DFT results

According to r2SCAN+rVV10 with HSE06 band edges, Fm-3m YSe(100)/P2_13 ZrOS(100) (remark: this method failed a lab check: a barrier's change between two metals on one substrate) has an n-type Schottky barrier height of 0.54 eV and a p-type Schottky barrier height of 2.94 eV.

At the r2SCAN+rVV10 with HSE06 band edges level, I4/mmm WSi2(001)/Fd-3m ZnAl2O4(110) (remark: this method failed a lab check: a barrier's change between two metals on one substrate) shows an n-type Schottky barrier height of 2.10 eV and a p-type Schottky barrier height of 3.94 eV.

At the r2SCAN+rVV10 with HSE06 band edges level, Fm-3m TaC(100)/I4/mmm La2O2Te(101) (remark: this method failed a lab check: a barrier's change between two metals on one substrate) shows an n-type Schottky barrier height of 1.80 eV and a p-type Schottky barrier height of 0.82 eV.

According to r2SCAN with HSE06 band edges, TaNi3 on 3C-SiC(001) (remark: this method failed its lab check) has an n-type Schottky barrier height of 0.53 eV and a p-type Schottky barrier height of 1.69 eV.

At the HSE06 level, type-B CoSi2(111)/Si(111) interface with boron substituted for silicon (at a coverage of 1.95 × 10¹⁴ atoms cm⁻²) (remark: another sort of site lies lower; the Fermi level reaches a band edge; a lone dopant may differ; an idealized interface; the same calculation in r2SCAN failed its lab check) shows an n-type Schottky barrier height of 1.16 eV and a hole barrier height of 0.00 eV.

At the r2SCAN with HSE06 band edges level, ZrNi3 on ZnO(0001) (remark: this method failed its lab check) shows an n-type Schottky barrier height of -0.02 eV and a p-type Schottky barrier height of 2.52 eV.

At the r2SCAN+rVV10 with HSE06 band edges level, Pnma PtSi(100)/P2_1/c NdPO4(001) (remark: this method failed a lab check: a barrier's change between two metals on one substrate; 4f levels left out) shows an n-type Schottky barrier height of 3.19 eV and a p-type Schottky barrier height of 4.33 eV.

According to r2SCAN with HSE06 band edges, the Si(110)/Zr5Si3 interface, with segregated Al (remark: this method failed its lab check) has an n-type Schottky barrier height of 0.61 eV and a p-type Schottky barrier height of 0.51 eV.

At the r2SCAN+rVV10 with HSE06 band edges level, Pm-3m ScAl3(100)/P4_32_12 ZnP2(001) (remark: this method failed a lab check: a barrier's change between two metals on one substrate) shows an n-type Schottky barrier height of 0.71 eV and a p-type Schottky barrier height of 1.41 eV.

At the r2SCAN with HSE06 band edges level, the Si(100)/TaSn2 interface (remark: this method failed its lab check) shows an n-type Schottky barrier height of 0.56 eV and a p-type Schottky barrier height of 0.56 eV.

At the r2SCAN with HSE06 band edges level, NbNi3 on AlGaAs2(001) (remark: this method failed its lab check) shows an n-type Schottky barrier height of 1.07 eV and a p-type Schottky barrier height of 0.67 eV.

At the r²SCAN level, platinum contact on GaAs, Pt(001)/GaAs(001), with selenium on the arsenic site at the interface (at a coverage of 1.56 × 10¹⁴ atoms cm⁻²) (remark: a lone dopant may differ; an idealized interface; this method failed its lab check on Si and Ge) shows an n-type Schottky barrier height of 0.59 eV and a hole barrier height of 0.37 eV.

At the r2SCAN with HSE06 band edges level, WC on 3C-SiC(110) (remark: this method failed its lab check) shows an n-type Schottky barrier height of 0.61 eV and a p-type Schottky barrier height of 1.62 eV. Experiment gives WC on SiC a Schottky barrier for electrons of 0.89 eV (n-type, CVD WC). Experiment gives WC on SiC (6H) a Schottky barrier for holes of 1.81 eV (p-type, contact deposited at 900 C).

According to r2SCAN with HSE06 band edges, the Si(111)/TiZn3 interface (remark: this method failed its lab check) has an n-type Schottky barrier height of 0.49 eV and a p-type Schottky barrier height of 0.63 eV.

According to r2SCAN with hybrid band edges, a-B0.6Al0.4O1.5 on top of InP (remark: a learned potential made the glass; this method failed its lab check) has an electron injection barrier of 4.409 eV and a hole injection barrier of 3.082 eV.

At the r2SCAN with HSE06 band edges level, the H-terminated diamond(100)/C49-TiSi2 interface (remark: this method failed its lab check) shows an n-type Schottky barrier height of 4.38 eV and a p-type Schottky barrier height of 0.91 eV.

According to HSE06, Ge-doped TiSi(111)/Si(001) interface (Ge on Si site) (at a coverage of 1.12 × 10¹⁴ atoms cm⁻²) (remark: an idealized interface; the same calculation in r2SCAN failed its lab check) has an n-type Schottky barrier height of 0.50 eV and a hole barrier height of 0.65 eV.

According to r2SCAN+rVV10 with HSE06 band edges, a Sb(0001)/Si-terminated La2SiO5(010) stack has an n-type Schottky barrier height of 2.93 eV.

According to r2SCAN with HSE06 band edges, the Si(100)/C49-TiSi2 interface, with segregated Au (remark: this method failed its lab check) has an n-type Schottky barrier height of 0.84 eV and a p-type Schottky barrier height of 0.28 eV.

According to r2SCAN with hybrid band edges, amorphous HfTiO4 on InGaAs2 (remark: a learned potential made the glass; this method failed its lab check) has an electron injection barrier of 1.813 eV and a hole injection barrier of 2.796 eV.

At the r2SCAN+rVV10 with HSE06 band edges level, Cmc2_1 MoP2(010)/Fm-3m Tl2PtCl6(100) (remark: this method failed a lab check: a barrier's change between two metals on one substrate) shows an n-type Schottky barrier height of 0.47 eV and a p-type Schottky barrier height of 2.09 eV.

According to r2SCAN with hybrid band edges, a-Sc2O3 on top of InAs (remark: a learned potential made the glass; this method failed its lab check) has an electron injection barrier of 3.276 eV and a hole injection barrier of 2.265 eV.

According to r2SCAN with HSE06 band edges, the SiGe(110)/Ru2Si interface has an n-type Schottky barrier height of 0.86 eV and a p-type Schottky barrier height of 0.18 eV.

According to r2SCAN+rVV10 with HSE06 band edges, a Pt(001)/HfSiO4(100) stack has an n-type Schottky barrier height of 3.59 eV.

According to r2SCAN with HSE06 band edges, RhGe on InGaAs2(001) (remark: this method failed a lab check: a barrier's change between two contacts on one III–V crystal; this method failed a lab check: a barrier's change between two nitrides or other such compounds on Si or Ge) has an n-type Schottky barrier height of 0.06 eV and a p-type Schottky barrier height of 0.46 eV.

According to r2SCAN+rVV10 with HSE06 band edges, Ag(001) on WO3(−101) (monoclinic tungsten trioxide structure) has an n-type Schottky barrier height of 0.05 eV.

At the r2SCAN with HSE06 band edges level, Hf2Cu on diamond(001) (remark: this method failed its lab check) shows an n-type Schottky barrier height of 3.99 eV and a p-type Schottky barrier height of 1.31 eV.

At the r2SCAN with hybrid band edges level, a-HfO2 on top of InAlAs2 (remark: a learned potential made the glass; this method failed its lab check) shows an electron injection barrier of 1.93 eV and a hole injection barrier of 2.941 eV.

At the r2SCAN+rVV10 with HSE06 band edges level, P6_422 TaSi2(0001)/I222 Ag2BaSnSe4(010) (remark: this method failed a lab check: a barrier's change between two metals on one substrate) shows an n-type Schottky barrier height of 0.64 eV and a p-type Schottky barrier height of 0.23 eV.

According to HSE06, H_i at the C49-TiSi2(010)/Si0.5Ge0.5(001) interface (at a coverage of 1.62 × 10¹⁴ atoms cm⁻²) (remark: an idealized interface; the same calculation in r2SCAN failed its lab check) has an n-type Schottky barrier height of 0.57 eV and a hole barrier height of 0.36 eV.

According to r2SCAN with HSE06 band edges, the SiGe(100)/NbAl3 interface (remark: this method failed its lab check) has an n-type Schottky barrier height of 0.45 eV and a p-type Schottky barrier height of 0.58 eV.

At the r2SCAN+rVV10 with HSE06 band edges level, a Fe(110)/Al-terminated LiAlO2(101) stack shows an n-type Schottky barrier height of 2.93 eV.